Calculated properties

## Mg2Cd2STe3 (Cm), (010) surface, 11.1 Å film
r²SCAN+D4 results
E_vac − E_VBM: 5.85 eV

## LiScSi₂O₆(001) surface (C2/c, #15), 7.5 Å thick film
HSE06 results
E_vac − E_VBM: 6.93 eV

## RbHS(100) surface (Cmcm, #63), 12.2 Å thick film
HSE06 results
E_vac − E_VBM: 5.02 eV

## BaZrO₃(10-10) surface (R-3c, #167), 3.4 Å thick film
HSEsol results
E_vac − E_VBM: 6.51 eV